DFT results

When the Ge_{Si}–N_{O} complex in α-quartz silica (space group P3221) (most stable configuration of each charge state) is calculated with DD-r²SCAN (remark: not checked against measurements), the relaxation volume ΔV_rel of the 0 charge state is 5.5 Å^3. We ran r2SCAN meta-GGA on the N_{O}–Si_{La} complex in hexagonal lanthanum oxide (space group P-3m1) (most stable configuration of each charge state) (remark: not checked against measurements) and found that its relaxation volume in charge state +2 with the Fermi level at the valence band maximum is -2.9 Å^3, its ΔV_rel (q = +2, EF = EC) is -2.4 Å^3, its dE_f/dε_∥ ((001) biaxial strain, tension positive, charge state +2, EF = E_VBM) is 221 meV/%, its minimum ∂E_form/∂ε over orientations, uniaxial tension along [100] with lateral relaxation, charge state +2, Fermi level at Ev is -50 meV/% and its upper limit over orientations of the formation energy vs. tensile strain slope, uniaxial stress along [100], charge +2, Fermi energy at the valence band edge is 105 meV/%. We ran HSE06 hybrid DFT on the Zn_{Si}–F_{i} complex in diamond cubic silicon (space group Fd-3m) (most stable configuration of each charge state) (remark: the spin is unsure) and found that its relaxation volume in charge state +1 with the Fermi level at the valence band maximum is 16.5 Å^3, its ΔV_rel (q = +1, EF = EC) is 13.7 Å^3, its dE_f/dε_∥ ((001) biaxial strain, tension positive, charge state +1, EF = E_VBM) is -127 meV/%, its minimum ∂E_form/∂ε over orientations, uniaxial tension along [110] with lateral relaxation, charge state +1, Fermi level at Ev is -101 meV/% and its upper limit over orientations of the formation energy vs. tensile strain slope, uniaxial stress along [110], charge +1, Fermi energy at the valence band edge is -18 meV/%. When Be on Ga's site next to P on N's site in wurtzite GaN (space group P63mc) (in its lowest form at each charge) is calculated with DD-r²SCAN (remark: not checked against measurements), the relaxation volume ΔV_rel of the 0 charge state is 6.2 Å^3, the formation energy sensitivity to equibiaxial tensile strain in the (001) plane for the defect with charge 0, ∂E_form/∂ε is -100 meV/%, the minimum ∂E_form/∂ε over orientations, uniaxial tension along [100] with lateral relaxation, charge state 0 is -46 meV/% and the strain sensitivity of the defect formation energy under [100] uniaxial tensile stress, signed maximum over orientations (q = 0) is -28 meV/%. When F on O's site next to S on O's site in monoclinic HfO2 (space group P21/c) (in its lowest form at each charge) is calculated with DD-r²SCAN (remark: the pair may not be bound; not checked against measurements), the relaxation volume in charge state +3 with the Fermi level at the valence band maximum is 7.2 Å^3, the ΔV_rel (q = +3, EF = EC) is 10.9 Å^3, the dE_f/dε_∥ ((001) biaxial strain, tension positive, charge state +3, EF = E_VBM) is -195 meV/% and the strain coefficient of the formation energy for uniaxial stress along [100], tension positive, charge state q = +3, EF = VBM is 17 meV/%. We ran r2SCAN meta-GGA on the Si_{Al}–Zn_{Al} complex in alpha-alumina (most stable configuration of each charge state) (remark: not checked against measurements) and found that its relaxation volume ΔV_rel of the 0 charge state is 1.9 Å^3, its formation energy sensitivity to equibiaxial tensile strain in the (001) plane for the defect with charge 0, ∂E_form/∂ε is -51 meV/% and its strain coefficient of the formation energy for uniaxial stress along [100], tension positive, charge state q = 0 is -18 meV/%. We ran DD-r²SCAN on the Be_{Al}–Hf_{Al} complex in wurtzite aluminum nitride (most stable configuration of each charge state) (remark: not checked against measurements) and found that its relaxation volume in charge state +1 with the Fermi level at the valence band maximum is 6.3 Å^3, its ΔV_rel (q = +1, EF = EC) is 13.4 Å^3, its dE_f/dε_∥ ((001) biaxial strain, tension positive, charge state +1, EF = E_VBM) is -39 meV/%, its minimum ∂E_form/∂ε over orientations, uniaxial tension along [100] with lateral relaxation, charge state +1, Fermi level at Ev is -16 meV/% and its upper limit over orientations of the formation energy vs. tensile strain slope, uniaxial stress along [100], charge +1, Fermi energy at the valence band edge is -11 meV/%.